Simulation summary

compound	symmetry	theory	remark	result
HfZrO4	P-4m2	DFT (PBEsol)	-	lowest optical-branch frequency at the BZ center (negative for an imaginary mode) 98.33 cm-1; mean electronic dielectric constant ε∞ 5.365; mean long-wavelength refractive index 2.316; birefringence n∥ − n⊥ relative to the optic axis -0.115
CuLaBaS2Te	Cmcm, no. 63	PET-OMAD-S (machine-learned potential)	-	lowest optical-branch frequency at the BZ center (negative for an imaginary mode) 22.28 cm-1
ordered PbMnS0.5Te1.5	C2/m, no. 12	MACE-MPA-0 (machine-learned potential)	not the ground state	lowest optical-branch frequency at the BZ center (negative for an imaginary mode) -121.7 cm-1
C28H14Br2N4	P-1	rVV10	-	lowest optical-branch frequency at the BZ center (negative for an imaginary mode) 46.99 cm-1